Q: What does r2SCAN give for triclinic Ru5PtAg4Cu4 (#2)?
A: The density of states within about 0.4 eV of the Fermi level is 0.843 states/eV per atom, the shear modulus (Hill average) is 68.87 GPa, the Young's modulus (Hill average) is 182.3 GPa, the highest zone-centre vibration of the computed cell is 266.3 cm⁻¹, the energy of mixing from Pt3Ag2Cu2 and Ru3Ag2Cu2 in the C2/m structure is 12.27 meV/atom and the Poisson's ratio (Hill average) is 0.324.

Q: What does rMS-RPBEl give for the neutral platinum vacancy (site 2 of 4) in tetragonal Hf2Pt9Ga (#123) (24-atom simulation cell)?
A: The density of states within about 0.4 eV of the Fermi level is 0.371 states/eV per atom.